First-principles data

r2SCAN run on Y3PdAl3 (C2/m) finished: density of electronic states at εF = 0.66 per eV per atom